Computed values

At the r2SCAN-L level, IrAl5 (space group I4/mcm, tetragonal) shows an electronic density of states near the Fermi level (within about 0.4 eV) of 0.300 states/eV per atom.

At the r2SCAN+rVV10 level, Ti_Cr in AlB2-type CrB2 (space group P6/mmm, hexagonal) (1 out of 8) shows an electronic density of states near the Fermi level (within about 0.4 eV) of 0.336 states/eV per atom, a degree of spin polarisation around EF of 56.30 %, a total spin magnetic moment of the cell of 13.89 μB and a maximum site-projected spin moment of 2.226 μB.

At the PBEsol level, Au_Ag in SrAgO2 (space group P4/mmm, tetragonal) (1 out of 8) shows an electronic density of states near the Fermi level (within about 0.4 eV) of 0.138 states/eV per atom.

According to vdW-DF2, In substituting for Ag in TiAg2 (space group P6/mmm) (1 in 18) has an electronic density of states near the Fermi level (within about 0.4 eV) of 0.784 states/eV per atom.

At the PBEsol level, Ni_Cu in Mg2IrCuO6 (space group R3, rhombohedral) (1 out of 4) shows an electronic density of states near the Fermi level (within about 0.4 eV) of 0.558 states/eV per atom, a degree of spin polarisation around EF of -1.58 %, a total spin magnetic moment of the cell of 0.606 μB and a maximum site-projected spin moment of 0.186 μB.

At the r2SCAN+SOC level, neutral V_Al (site 2 of 3) in Ba2Ag3ZnAl4 (space group P-4m2, tetragonal) (40 atoms per supercell) (remark: doubtful: the average over energy may be far from the value at the Fermi level itself, and can even change the other way) shows an electronic density of states near the Fermi level (within about 0.4 eV) of 0.565 states/eV per atom.

According to PBEsol, Tl2CrFI3 (space group Immm) has an electronic density of states near the Fermi level (within about 0.4 eV) of 0.213 states/eV per atom, a degree of spin polarisation around EF of 91.03 % and a maximum site-projected spin moment of 3.213 μB.

At the HSE06 level, neutral Cu_Al (site 1 of 3) in TiCu6Al6 (space group C2/m, monoclinic) (26 atoms per supercell) shows an electronic density of states near the Fermi level (within about 0.4 eV) of 0.272 states/eV per atom.

At the PBEsol level, Ti5NiSb3 (space group P63/mcm, hexagonal) shows an electronic density of states near the Fermi level (within about 0.4 eV) of 0.791 states/eV per atom.

At the r2SCAN level, Te_P in Ta4CoP (space group I422, tetragonal) (1 out of 4) shows an electronic density of states near the Fermi level (within about 0.4 eV) of 0.566 states/eV per atom.

At the r2SCAN level, neutral C_i in Mg2YAg (space group F-43m, cubic) (32 atoms per supercell) shows an electronic density of states near the Fermi level (within about 0.4 eV) of 0.478 states/eV per atom.

At the rVV10 level, neutral V_Hf in HfPtSe2Te2 (space group P-3m1, trigonal) (24 atoms per supercell) shows an electronic density of states near the Fermi level (within about 0.4 eV) of 0.422 states/eV per atom.